Simulation summary

| formula | symmetry | case | theory | result |
|---|---|---|---|---|
| Si2GeO6 | C2, monoclinic | (001) biaxial strain, ε = +3% | GGA-PBE | d_max from Si to its first coordination shell 1.637 angstrom; strain along the (001) plane normal -1.161 % |
| TiSi2O6 | C222, orthorhombic | - | GGA-PBEsol | d_max from Si to its first coordination shell 1.628 angstrom |
| SiO2 | Pccn, orthorhombic | (100) biaxial strain, ε = +3% | r²SCAN | d_max from Si to its first coordination shell 1.626 angstrom; strain along the (100) plane normal -2.698 % |
| SiCO4 | P2, monoclinic | (001) biaxial strain, ε = +4.5% | GGA-PBEsol | d_max from Si to its first coordination shell 1.655 angstrom; strain along the (001) plane normal -2.342 % |
| GeSi2N4 | Pm, monoclinic | +2% axial strain in the [010] direction | LDA | d_max from Si to its first coordination shell 1.783 angstrom; mean transverse strain ε_trans -0.410 % |
| Ge3Si5 | Amm2, orthorhombic | - | LDA | d_max from Si to its first coordination shell 2.388 angstrom |
| SiC3 | Imm2, orthorhombic | +3% axial strain in the [100] direction | GGA-PBEsol | d_max from Si to its first coordination shell 1.920 angstrom; mean transverse strain ε_trans -0.262 % |
| Ni2Si | Pnma, orthorhombic | (001) biaxial strain, ε = +3% | GGA-PBEsol | d_max from Si to its first coordination shell 2.783 angstrom; strain along the (001) plane normal -2.521 % |
| orthorhombic TiNiSi | Pnma | +1.5% uniaxial strain along [010] | GGA-PBE | d_max from Si to its first coordination shell 2.652 angstrom; mean transverse strain ε_trans -0.459 % |
| BaSi6N8 | Imm2, orthorhombic | (100) biaxial strain, ε = -1% | r²SCAN | d_max from Si to its first coordination shell 1.763 angstrom; strain along the (100) plane normal 0.621 % |
| Hf3Ni2Si3 | Cmcm, orthorhombic | - | GGA-PBE | d_max from Si to its first coordination shell 2.906 angstrom |
| CoPdSi2 | P21 | -3% uniaxial strain along [010] | GGA-PBEsol | d_max from Si to its first coordination shell 3.022 angstrom; mean transverse strain ε_trans 1.176 % |
| GeSi3O8 | Immm, orthorhombic | - | GGA-PBEsol | d_max from Si to its first coordination shell 1.864 angstrom |
| W2GeSi3 | Amm2, orthorhombic | - | GGA-PBEsol | d_max from Si to its first coordination shell 2.697 angstrom |
| FeNiSi2 | Pmn21, orthorhombic | (001) biaxial strain, ε = -4.5% | GGA-PBEsol | d_max from Si to its first coordination shell 2.491 angstrom; strain along the (001) plane normal 4.248 % |
| VIrSi2 | Pmc21 | -3% biaxial strain in the (001) plane | r²SCAN | d_max from Si to its first coordination shell 2.662 angstrom; strain along the (001) plane normal 4.055 % |
| WMo3Si8 | C2/m | +0.8% biaxial strain in the (001) plane | r²SCAN | d_max from Si to its first coordination shell 2.652 angstrom; strain along the (001) plane normal -0.336 % |
| CaMgSi | Pnma, orthorhombic | +0.8% axial strain in the [001] direction | GGA-PBE | d_max from Si to its first coordination shell 3.204 angstrom; mean transverse strain ε_trans -0.179 % |
| SnGeSi2O8 | Cmm2 | - | GGA-PBE | d_max from Si to its first coordination shell 1.923 angstrom |
| PdNi3GeSi3 | Pm, monoclinic | -2% axial strain in the [010] direction | GGA-PBE | d_max from Si to its first coordination shell 2.655 angstrom; mean transverse strain ε_trans 0.891 % |
| SiGe7 | Pmm2, orthorhombic | (001) biaxial strain, ε = +1% | GGA-PBE | d_max from Si to its first coordination shell 2.472 angstrom; strain along the (001) plane normal -0.401 % |
| PdPt3Ni4Si8 | Pm, monoclinic | pressure: 20 GPa | GGA-PBEsol | d_max from Si to its first coordination shell 2.733 angstrom; relative volume variation -8.392 % |
| CoPtSi2 | Pmc21, orthorhombic | (001) biaxial strain, ε = +2.25% | GGA-PBEsol | d_max from Si to its first coordination shell 2.749 angstrom; strain along the (001) plane normal -1.588 % |
| GeSiCSn | Pm, monoclinic | (010) biaxial strain, ε = -0.5% | GGA-PBEsol | d_max from Si to its first coordination shell 1.879 angstrom; strain along the (010) plane normal 0.301 % |